Calculated properties

crystal & symmetry & system & theory & theoretical electronic band gap [eV] \\
\hline
trigonal C$_{2}$N$_{2}$Nb$_{3}$V & P3m1, no. 156 & - & BEEF-vdW & 0.00 \\
η-AuSn$_{4}$ & Ccce, no. 68 & +1.6% axial strain in the [001] direction & LDA (VWN) & 0.00 \\